At the r2SCAN on r2SCAN+rVV10 geometries level, MoSe2 (2H polytype, P63/mmc) containing 3.2×10²⁰ Te atoms per cm³ on 1% of its Se lattice sites (periodically doped bulk layered solid, neutral dopants, cell held at the pristine r2SCAN+rVV10 size and shape, no spin-orbit interaction) (remark: not checked against measurements) shows a K→H conduction valley energy at fraction 0.25 relative to the conduction band edge (undoped host) of 0.179 eV, a change in the conduction valley energy at 0.25 of the K→H path relative to the band edge due to doping of 0.010 eV, an energy separation of the K valence valley below the VBM in the pristine host of 0.323 eV and a doping-induced change in the depth of the K valence valley below the VBM of -0.005 eV. According to r2SCAN on r2SCAN+rVV10 geometries, 2H-WSe2 (P63/mmc) with Te on 2.08% of the Se sites (6.7×10²⁰ cm⁻³) (bulk layered crystal, periodic array of neutral dopants, at the undoped r2SCAN+rVV10 lattice, no spin-orbit coupling) (remark: not checked against measurements) has a K→H conduction valley energy at fraction 0.25 relative to the conduction band edge (undoped host) of 0.255 eV, a change in the conduction valley energy at 0.25 of the K→H path relative to the band edge due to doping of 0.026 eV, an energy separation of the K valence valley below the VBM in the pristine host of 0.225 eV and a doping-induced change in the depth of the K valence valley below the VBM of -0.010 eV. At the LAK on r2SCAN+rVV10 geometries level, WSe2 (2H polytype, P63/mmc) containing 6.7×10²⁰ C atoms per cm³ on 2.08% of its Se lattice sites (periodically doped bulk layered solid, neutral dopants, cell held at the pristine r2SCAN+rVV10 size and shape, no spin-orbit interaction) (remark: not checked against measurements) shows a K→H conduction valley energy at fraction 0.25 relative to the conduction band edge (undoped host) of 0.263 eV, a change in the conduction valley energy at 0.25 of the K→H path relative to the band edge due to doping of -0.100 eV and an energy separation of the K valence valley below the VBM in the pristine host of 0.222 eV.